Computed values

crystal & case & functional & remark & initial-state In 1s binding-energy shift (relative to its element's mean in the defect-free film) [eV] & initial-state In 1s binding-energy shift (relative to the same atom without the defect) [eV] \\
\hline
low-density amorphous InGaZnO$_4$ (4.75 g/cm³) & In atom (bonded to 5 O; 3.89 Å from the defect) at an O vacancy (charge 0; the missing O was bonded to 2 In and 1 Ga; nearest metals In at 1.7 Å, Ga at 1.7 Å, In at 1.8 Å, Zn at 3.4 Å and In at 3.8 Å) & DFT-r2SCAN & not checked against measurements; a learned potential made the glass; with the core hole its sign may differ & -0.03 & 0.05 \\